Calculated properties

(001)-oriented Y₂Te₃ surface (Fddd), t_film = 12.9 Å / PET-OMAD-S (machine-learned potential) / surface energy σ 0.42 J m⁻²
(101̄0)-oriented AlTiSiN surface (P6₃mc), t_film = 12.3 Å / r2SCAN (remark: doubtful: the cells may differ in a second way, such as a distortion that only some of them made, so their differences needn't come from the stated change) / surface energy σ 1.25 J m⁻²
(100)-oriented Pd₂AuAg₂In₂ surface (C2/m), t_film = 9.1 Å / WC (remark: doubtful: it includes the strain energy of another functional's geometry) / surface energy σ 1.09 J m⁻²
(110)-oriented ordered W₀.₅Mo₀.₅Ge₂ surface (P4/mmm), t_film = 9.3 Å / PBEsol / surface energy σ 1.93 J m⁻²
(111)-oriented Hf₃Si surface (Pm3̄m), t_film = 12.2 Å / PET-OMAD-S (machine-learned potential) / surface energy σ 1.72 J m⁻²
(110)-oriented TaPt₅ surface (C2/m), t_film = 14.1 Å / HSE06 (remark: doubtful: it includes the strain energy of another functional's geometry) / surface energy σ 2.32 J m⁻²
ScSi (Pnma), (001) surface, 5.3 Å film / PET-MAD-S 1.6 (machine-learned potential) / surface energy σ 1.78 J m⁻²
(101̄0)-oriented BaRh₂Sn surface (P6₃/mmc), t_film = 11.8 Å / r2SCAN / surface energy σ 1.29 J m⁻²
Sc6Si2C (Fm-3m), (111) surface, 10.0 Å film / PET-MAD-S 1.6 (machine-learned potential) / surface energy σ 1.32 J m⁻²
(100)-oriented CaPtGe surface (Imm2), t_film = 10.8 Å / PET-OMAD-S (machine-learned potential) / surface energy σ 1.09 J m⁻²
(100)-oriented V₄WRu surface (Cmmm), t_film = 4.2 Å / TM (remark: doubtful: it includes the strain energy of another functional's geometry) / surface energy σ 3.39 J m⁻²
NbNiSi (Pnma), (001) surface, 7.0 Å film / PBEsol / surface energy σ 2.99 J m⁻²
(001)-oriented Ta₂NiGe surface (P2₁/m), t_film = 13.1 Å / r²SCAN+rVV10 / surface energy σ 2.80 J m⁻²
(010)-oriented Cs₂SrZn₂Se₄ surface (C2/m), t_film = 8.5 Å / WC (remark: doubtful: it includes the strain energy of another functional's geometry) / surface energy σ 0.52 J m⁻²
(101)-oriented Zr₂Ni₂Sb surface (P4/mbm), t_film = 9.6 Å / HSEsol (remark: doubtful: it includes the strain energy of another functional's geometry) / surface energy σ 1.88 J m⁻²
(101)-oriented KMnCl₃ surface (P4/mbm), t_film = 8.1 Å / PET-OMat-S (machine-learned potential) (remark: not the ground state) / surface energy σ 0.05 J m⁻²
(010)-oriented ZrGa₂ surface (Cmmm), t_film = 19.2 Å / AM05 (remark: doubtful: it includes the strain energy of another functional's geometry) / surface energy σ 1.42 J m⁻²
(110)-oriented Ba₃MgAg₂ surface (P4/mmm), t_film = 11.4 Å / HSE06 (remark: doubtful: it includes the strain energy of another functional's geometry) / surface energy σ 0.38 J m⁻²
(110)-oriented TaRu₂In surface (Fm3̄m), t_film = 4.5 Å / r2SCAN / surface energy σ 2.09 J m⁻²
Pb2Cd2SnSe5 (R-3m), (11-20) surface, 4.2 Å film / LDA (remark: doubtful: it includes the strain energy of another functional's geometry) / surface energy σ 0.38 J m⁻²
(110)-oriented TiRuRhIn surface (F4̄3m), t_film = 6.6 Å / HISS (remark: doubtful: it includes the strain energy of another functional's geometry) / surface energy σ 2.39 J m⁻²
(101̄0)-oriented Hf₂Co₃Al surface (P6₃/mmc), t_film = 4.3 Å / r2SCAN (remark: doubtful: the cells may be in different spin or electronic states, so their differences needn't come from the stated change) / surface energy σ 2.60 J m⁻²
NbRh2Al3 (P4/mmm), (110) surface, 10.4 Å film / r2SCAN / surface energy σ 2.04 J m⁻²
(110)-oriented Pb₂CdSSe₂ surface (I4mm), t_film = 11.9 Å / LDA (remark: doubtful: it includes the strain energy of another functional's geometry) / surface energy σ 0.26 J m⁻²